Computed values

Formula & Symmetry & System & Functional & Remark & Result \\
\hline
Li2CaZrAs4 & P4mm & - & DFT (PBEsol) & - & volume 18.6 Å³ per atom \\
CdZrF6 & P-31c & - & SevenNet-l3i5 (machine-learned potential) & - & bulk modulus 14 GPa \\
cubic TaCo2 & No. 227 & at a pressure of 12 GPa & HSE06 hybrid DFT & - & net magnetic moment 0.69 μB per atom \\
monoclinic Pb3Hg2ZnTe6 & No. 8 & - & DFT-LDA & doubtful: it includes the strain energy of another functional's geometry & formation energy -0.12 eV per atom \\